Crystal & System & Method & Remark & Result \\
\hline
amorphous oxide of In and Zn in the atomic ratio 1:1 & O atom (bonded to 3 In and 1 Zn; 3.46 Å from the defect) at an O vacancy (charge 0; the missing O was bonded to 1 In and 2 Zn; nearest metals In at 1.2 Å, Zn at 1.8 Å, Zn at 1.8 Å, In at 3.4 Å and Zn at 3.5 Å) & HSE06 on r2SCAN geometries & such values missed their lab check; a learned potential made the glass & ¹⁷O NMR quadrupolar coupling parameter C_Q -2.76 MHz \\
amorphous oxide of In and Ga in the atomic ratio 1:2 & O atom (bonded to 2 In and 1 Ga; 3.10 Å from the defect) at an O vacancy holding one H (charge +1; as H on metal; the missing O was bonded to 1 In and 2 Ga; nearest metals Ga at 1.7 Å, In at 2.0 Å, Ga at 2.6 Å, Ga at 3.3 Å and In at 3.4 Å) & HSE06 on r2SCAN geometries & such values missed their lab check; a learned potential made the glass & ¹⁷O NMR quadrupolar coupling parameter C_Q 5.42 MHz \\
amorphous Ga-Zn oxide (Ga:Zn = 1:2) & O atom (bonded to 4 Zn; 3.83 Å from the defect) at interstitial H (charge +1; as a hydroxyl; nearest metals Ga at 2.4 Å, Zn at 2.4 Å, Zn at 2.5 Å, Zn at 2.9 Å and Zn at 3.0 Å) & r2SCAN & such values missed their lab check; a learned potential made the glass; includes a lasting rearrangement of the glass & ¹⁷O NMR quadrupolar coupling parameter C_Q 1.63 MHz; asymmetry parameter η of the electric field gradient tensor 0.53 \\
amorphous In-Ga-Zn oxide (In:Ga:Zn = 3:1:1) & O atom (bonded to 2 In and 1 Ga; 2.55 Å from the defect) at an O vacancy holding two H (charge 0; as two H on metals; the missing O was bonded to 3 In and 1 Zn; nearest metals In at 2.1 Å, In at 2.1 Å, Zn at 2.3 Å, In at 2.5 Å and Zn at 2.9 Å) & LAK on r2SCAN geometries & such values missed their lab check; a learned potential made the glass & ¹⁷O NMR quadrupolar coupling parameter C_Q 4.62 MHz \\
In$_{2}$O$_{3}$ in the amorphous phase & O atom (bonded to 3 In; 2.50 Å from the defect) at interstitial H (charge -1; as H on metal; nearest metals In at 1.8 Å, In at 2.0 Å, In at 3.1 Å, In at 3.2 Å and In at 3.2 Å) & r2SCAN & such values missed their lab check; a learned potential made the glass; usually not the lowest form at this charge & ¹⁷O NMR quadrupolar coupling parameter C_Q 3.97 MHz; asymmetry parameter η of the electric field gradient tensor 0.24 \\
amorphous mixed oxide of indium, gallium and zinc in the atomic proportions 5:1:6 & O atom (bonded to 3 In and 1 Zn at 2.12 to 2.20 Å), no defects, quench #6 & LAK on r2SCAN geometries & such values missed their lab check; a learned potential made the glass & ¹⁷O NMR quadrupolar coupling parameter C_Q -2.40 MHz \\
amorphous oxide of Ga and Zn in the atomic ratio 1:5 & O atom (bonded to 1 Ga and 2 Zn; 3.08 Å from the defect) at an O vacancy holding one H (charge -1; as H on metal; the missing O was bonded to 1 Ga and 3 Zn; nearest metals Ga at 1.7 Å, Zn at 1.8 Å, Zn at 2.3 Å, Zn at 2.6 Å and Zn at 3.1 Å) & LAK on r2SCAN geometries & such values missed their lab check; a learned potential made the glass; it may ionize in a larger cell; metals trap two of the electrons, and in HSE06 such forms are almost never as stable as charge +1 & ¹⁷O NMR quadrupolar coupling parameter C_Q -5.12 MHz \\
amorphous mixed oxide of indium, gallium and zinc in the atomic proportions 4:2:3 & O atom (bonded to 1 In, 1 Ga and 1 Zn; to 1 In, 2 Ga and 1 Zn without the defect; 2.73 Å from the defect) at an O vacancy holding two H (charge 0; as two H on metals; the missing O was bonded to 1 In, 1 Ga and 2 Zn; nearest metals Ga at 1.6 Å, Zn at 1.9 Å, In at 2.5 Å, Zn at 2.7 Å and Zn at 3.4 Å) & LAK on r2SCAN geometries & such values missed their lab check; a learned potential made the glass & ¹⁷O NMR quadrupolar coupling parameter C_Q 4.08 MHz \\
amorphous In-Ga-Zn oxide (In:Ga:Zn = 2:3:1) & O atom (neighbours Ga at 1.81 Å (which has 4 O), Zn at 1.90 Å (4 O), Zn at 2.00 Å (3 O); 3.02 Å from the defect) at an O vacancy (charge 0; the missing O was bonded to 2 In, 1 Ga and 1 Zn; nearest metals Zn at 1.4 Å, In at 1.8 Å, In at 2.3 Å, Ga at 2.7 Å and Ga at 3.8 Å) & r2SCAN & such values missed their lab check; a learned potential made the glass & ¹⁷O NMR quadrupolar coupling parameter C_Q 4.55 MHz; asymmetry parameter η of the electric field gradient tensor 0.20 \\
amorphous oxide of In and Zn in the atomic ratio 2:1 & O atom (bonded to 4 In at 2.08 to 2.32 Å), no defects, quench #4 & LAK on r2SCAN geometries & such values missed their lab check; a learned potential made the glass & ¹⁷O NMR quadrupolar coupling parameter C_Q 3.23 MHz \\
amorphous mixed oxide of indium, gallium and zinc in the atomic proportions 1:2:1 & O atom (bonded to 2 Ga and 1 Zn; 3.36 Å from the defect) at an O vacancy (charge +2; the missing O was bonded to 1 In, 1 Ga and 1 Zn; nearest metals Zn at 2.5 Å, In at 2.8 Å, Ga at 2.9 Å, Ga at 3.2 Å and Zn at 3.3 Å) & HSE06 on r2SCAN geometries & such values missed their lab check; a learned potential made the glass & ¹⁷O NMR quadrupolar coupling parameter C_Q 4.72 MHz \\
amorphous oxide of In and Zn in the atomic ratio 5:1 & O atom (bonded to 2 In and 2 Zn; 3.72 Å from the defect) at interstitial H (charge -1; as a hydroxyl; nearest metals In at 2.4 Å, In at 2.7 Å, In at 2.8 Å, In at 2.8 Å and Zn at 3.2 Å) & r2SCAN & such values missed their lab check; a learned potential made the glass; it may ionize in a larger cell; metals trap two of the electrons, and in HSE06 such forms are almost never as stable as charge +1; includes a lasting rearrangement of the glass & ¹⁷O NMR quadrupolar coupling parameter C_Q 2.26 MHz; asymmetry parameter η of the electric field gradient tensor 0.21 \\